Computed values

CK3N4NaSi (space group Cm, monoclinic); r2SCAN (remark: doubtful: the cell and its end members may not have kept one structure); energy of mixing from K4SiCN4 and Na4SiCN4 in the C2/m structure 20.74 meV/atom